{"compound": "anatase TiO2", "system": "Ni-on-Ti substitution", "method": "DD-RSH-CAM", "remark": "this charge state isn't settled", "r_min(Ni–O), charge state q = +4 [Å]": 1.81, "Δr(Ni) from the lattice site, q = +4 [Å]": 0.51, "r_min(Ni–O), charge state q = +3 [Å]": 1.90, "Δr(Ni) from the lattice site, q = +3 [Å]": 0.25, "r_min(Ni–O), charge state q = 0 [Å]": 2.05, "Δr(Ni) from the lattice site, q = 0 [Å]": 0.01}
{"compound": "cubic SrTiO3", "space_group": "Pm-3m", "system": "Ni on Ti's site", "method": "DD-RSH-CAM", "remark": "this charge state isn't settled", "r_min(Ni–O), charge state q = 0 [Å]": 2.01, "Δr(Ni) from the lattice site, q = 0 [Å]": 0.07, "r_min(Ni–O), charge state q = -1 [Å]": 1.98, "Δr(Ni) from the lattice site, q = -1 [Å]": 0.00, "r_min(Ni–O), charge state q = -2 [Å]": 2.05, "Δr(Ni) from the lattice site, q = -2 [Å]": 0.00}
{"compound": "monoclinic ZrO2", "system": "Ni-on-Zr substitution", "method": "hybrid DFT (HSE06)", "r_min(Ni–O), charge state q = +2 [Å]": 1.85, "Δr(Ni) from the lattice site, q = +2 [Å]": 0.44, "r_min(Ni–O), charge state q = +1 [Å]": 1.86, "Δr(Ni) from the lattice site, q = +1 [Å]": 0.42, "r_min(Ni–O), charge state q = -1 [Å]": 1.86, "Δr(Ni) from the lattice site, q = -1 [Å]": 0.34}
{"compound": "β-Ga2O3", "system": "Ni-on-Ga substitution, Wyckoff position 4i, 6-fold coordinated by O, average bond length 2.00 Å", "method": "DD-RSH-CAM", "r_min(Ni–O), charge state q = +1 [Å]": 1.90, "Δr(Ni) from the lattice site, q = +1 [Å]": 0.10, "r_min(Ni–O), charge state q = 0 [Å]": 1.93, "Δr(Ni) from the lattice site, q = 0 [Å]": 0.02, "r_min(Ni–O), charge state q = -1 [Å]": 2.02, "Δr(Ni) from the lattice site, q = -1 [Å]": 0.04}
{"compound": "hexagonal La2O3", "system": "Ni-on-La substitution", "method": "DFT (r2SCAN)", "remark": "this charge state isn't settled", "r_min(Ni–O), charge state q = +2 [Å]": 1.86, "Δr(Ni) from the lattice site, q = +2 [Å]": 0.78}
{"compound": "cubic Y2O3", "space_group": "Ia-3", "system": "Ni on Y's site, on the 8a site with 6 O neighbours at a mean 2.28 Å", "method": "hybrid DFT (HSE06)", "remark": "this charge state isn't settled", "r_min(Ni–O), charge state q = -1 [Å]": 2.21, "Δr(Ni) from the lattice site, q = -1 [Å]": 0.03, "r_min(Ni–O), charge state q = -2 [Å]": 1.89, "Δr(Ni) from the lattice site, q = -2 [Å]": 1.04, "r_min(Ni–O), charge state q = -3 [Å]": 1.87, "Δr(Ni) from the lattice site, q = -3 [Å]": 1.39}